DFT results

B substituting for C (site 1 of 2) in HfMoC in P31m (1 in 9) was studied in vdW-DF (remark: doubtful: it includes the strain energy of another functional's geometry), where its substitution energy E$_{sub}$ equals 0.61 eV.
Within DFT (PBEsol), Mo-site P in tetragonal C$_2$MoSi in #115 (1 out of 8) (remark: doubtful: it includes the strain energy of another functional's geometry) is found to have a substitution energy E$_{sub}$ of -0.96 eV.
Within DFT (PBEsol), Al-site Pb in hexagonal AlB$_2$ (aluminum diboride) in #191 (1 out of 18) is found to have a substitution energy E$_{sub}$ of 4.99 eV.
Within MACE-MPA-0 (machine-learned potential), Pb-site Ga in rhombohedral PbSe$_2$Sn in #166 (1 out of 7) is found to have a substitution energy E$_{sub}$ of 0.57 eV.
Within AM05, Sb substituting for Se in MnSe in C2/m (under +2% of biaxial strain in the (11-20) plane, 1 in 18) (remark: doubtful: it includes the strain energy of another functional's geometry) is found to have a substitution energy E$_{sub}$ of 1.93 eV.
Within PBE+D3(BJ), P substituting for Se in Hf2SeTe3 in P3m1 (1 in 4) is found to have a substitution energy E$_{sub}$ of 1.24 eV.
Within DFT (PBE), As-site Te in boron subarsenide (B$_6$As) (1 out of 4) (remark: doubtful: it includes the strain energy of another functional's geometry) is found to have a substitution energy E$_{sub}$ of 2.99 eV.
Co-site Ga in rhombohedral Al$_{10}$CoMo in #148 (1 out of 4) was studied in DFT (PBE) (remark: doubtful: it includes the strain energy of another functional's geometry), where its substitution energy E$_{sub}$ equals 1.58 eV.
Within PET-OMAD-S (machine-learned potential), I substituting for Te (next to 3 Ta) in TaMoSe2Te2 in P3m1 (1 in 8) (remark: doubtful: it includes the strain energy of another functional's geometry) is found to have a substitution energy E$_{sub}$ of -0.20 eV.
Si-site As (3-fold site) in orthorhombic SiSn in #40 (1 out of 16) was studied in DFT (PBEsol), where its substitution energy E$_{sub}$ equals -0.43 eV.
Cr-site Cu in orthorhombic chromium monoboride (1 out of 12) was studied in revTPSS (remark: doubtful: it includes the strain energy of another functional's geometry), where its substitution energy E$_{sub}$ equals 1.94 eV.
Within PW91, Al-site Si in rhombohedral AlN$_2$Sc in #166 (1 out of 7) (remark: doubtful: it includes the strain energy of another functional's geometry) is found to have a substitution energy E$_{sub}$ of 1.99 eV.